r2SCAN+U and HSE06 predicts that WTaO5 [C2/c] (remark: has imaginary modes) has a clamped-ion dielectric permittivity ε(∞) of 5.50, an index of refraction of 2.35, a birefringence δ of 0.331, a reflectance in the transparent region below the gap of 0.162, an electronic polarizability of 12.2 Å³ per formula unit and a highest LO frequency of the IR-active modes of 994 cm-1.

HSE06 with spin–orbit coupling gives holes in the valence band of LiH2PO4 [Pna2_1] a Seebeck coefficient (1e+18 cm⁻³ doping, 600 K) of 819 μV/K, a Seebeck coefficient (1e+19 cm⁻³ doping, 600 K) of 621 μV/K, a Seebeck coefficient (1e+20 cm⁻³ doping, 600 K) of 422 μV/K and a Seebeck coefficient (1e+21 cm⁻³ doping, 600 K) of 222 μV/K.

PBEsol with spin–orbit coupling predicts that CuIr2Y2 [Immm] has a ħω_max of 29 meV.

DFT (r2SCAN) gives Bi5La3O12 [I-43m] (at a temperature of 600 K) a frequency ω at which the normalized cumulative κ_L of 100 nm grains reaches 50% of 29 cm-1 and a frequency ω at which the normalized cumulative κ_L of 100 nm grains reaches 90% of 127 cm-1.